Calculated properties

Formula & Symmetry & Method & Result \\
\hline
Nb4LiAlC2 & P-6m2 & PET-OMat-S (machine-learned potential) & cell volume per atom 15.4 Å^3/atom \\
TaRuFeIn & F-43m & PET-OMat-S (machine-learned potential) & incompressibility 204 GPa \\